monoclinic Ti$_3$O$_3$N$_2$ [Cm, no. 8], Al dopant on a Ti site, Wyckoff site 2a, x = 0, y = 0, z = 0 by DD-RSH-CAM (remark: further charges may be stable) → transition level above valence band (0/-1) 1.02 eV, transition level below conduction band (0/-1) 2.45 eV
monoclinic Ba$_2$GeO$_4$ [P2$_1$/c, no. 14], O vacancy, crystallographic site 4e, x/a = 0.15, y/b = 0.18, z/c = 0.14 by r2SCAN with HSE06 band edges (remark: further charges may be stable) → transition level above valence band (+2/0) 2.69 eV, transition level below conduction band (+2/0) 3.14 eV
tetragonal ZnBeSi$_2$As$_4$ [I$\bar{4}$, no. 82], O dopant on an As site by HSE06 hybrid DFT → transition level above valence band (+1/-1) 0.91 eV, transition level below conduction band (+1/-1) 0.85 eV
monoclinic HfO$_2$, complex of H at an interstitial site and a Ca dopant on a Hf site by HSE06 hybrid DFT → transition level above valence band (-1/-3) 4.59 eV, transition level below conduction band (-1/-3) 1.10 eV
tetragonal CaGeO$_3$ [I4$_1$/a, no. 88], N dopant on an O site, Wyckoff position 16f (0.14, 0.47, 0.56) by HSE06 hybrid DFT (remark: further charges may be stable) → transition level above valence band (0/-1) 2.19 eV, transition level below conduction band (0/-1) 2.38 eV
Ca2GeO4 [Pnma], Li on Ca's site, site 4a at 0 0 0 by r2SCAN with HSE06 band edges (remark: further charges may be stable) → transition level above valence band (0/-1) 1.78 eV, transition level below conduction band (0/-1) 3.68 eV
cubic IrPS [P2$_1$3, no. 198], P vacancy by r2SCAN with HSE06 band edges → transition level above valence band (+1/0) 1.17 eV, transition level below conduction band (+1/0) 1.54 eV, transition level above valence band (0/-1) 1.57 eV, transition level below conduction band (0/-1) 1.14 eV, transition level above valence band (-1/-2) 2.13 eV, transition level below conduction band (-1/-2) 0.58 eV
Ca4Nb2O9 [P21/c], Ti on Nb's site, site 4e at 0.33 0.51 0.16 by HSE06 hybrid DFT → transition level above valence band (+2/+1) 0.90 eV, transition level below conduction band (+2/+1) 4.05 eV, transition level above valence band (+1/-1) 1.43 eV, transition level below conduction band (+1/-1) 3.52 eV
BaZr4(PO4)6 [R-3], Cl on O's site, site 18f at 0.07 0.22 0.7 by r2SCAN with HSE06 band edges → transition level above valence band (+1/-1) 4.17 eV, transition level below conduction band (+1/-1) 2.26 eV
baddeleyite (ZrO$_2$), complex of F at an interstitial site and a Ga dopant on a Zr site by HSE06 hybrid DFT → transition level above valence band (0/-2) 2.07 eV, transition level below conduction band (0/-2) 3.14 eV
monoclinic Ho$_2$Si$_4$CN$_6$ [P2$_1$/c, no. 14], Sm dopant on a Ho site, crystallographic site 4e, x/a = 0.17, y/b = 0.07, z/c = 0.91 by r2SCAN with HSE06 band edges (remark: Its formation energy is below zero at every Fermi level, so either the crystal takes up this defect in bulk, or a competing phase that would limit it isn't listed; 4f levels left out) → transition level above valence band (+1/0) 0.22 eV, transition level below conduction band (+1/0) 4.21 eV
hexagonal La$_2$O$_3$, complex of a Sr dopant on a La site and a Hf dopant on a La site by PBE0 → transition level above valence band (+1/0) 1.15 eV, transition level above valence band (0/-1) 5.19 eV, transition level above valence band (-1/-2) 5.39 eV